First-principles data

| compound | symmetry | system | method | result |
|---|---|---|---|---|
| GeAs2Te4 | R-3m | (0001) plane strained biaxially by +2.4%, remaining dimensions unchanged | LDA | strain energy E_s 11.98 meV per atom; average in-plane stress (σ_xx + σ_yy)/2 (tensile > 0) 2.841 GPa |
| MgSO4 | I-4 | +1% strain along the [001] axis, no transverse cell relaxation | r2SCAN | strain energy E_s -0.108 meV per atom; uniaxial stress (tension positive) 0.261 GPa |
| BaCaAs2 | P-6m2 | -2% strain applied along the [1-100] axis | optB88-vdW | strain energy E_s 2.162 meV per atom; uniaxial stress (tension positive) -1.074 GPa |
| α-quartz GeO2 | - | [1-100]–[11-20] shear strain: +4.5% | PBEsol | strain energy E_s 1.476 meV per atom; shear stress σ_s 0.776 GPa |